[PBE+U] Gd3Co2Ni7 in R-3m: largest spin moment on one atom = 6.990 μB
[PBE] Li2TaNbO6 in R-3, +1.5% biaxial strain in the (0001) plane: energy relative to the unstrained cell = 3.292 meV/atom, mean in-plane stress, positive in tension = 3.498 GPa
[PET-OMAD-S (machine-learned potential)] HfTi2TaSi4 in Pmmm (remark: without LO-TO splitting): top optical phonon = 377 cm⁻¹
[PBE] Cd1 K1 Sb1 in P4/nmm, under biaxial strain of +3% in the (001) plane: calculated band gap = 0.0 eV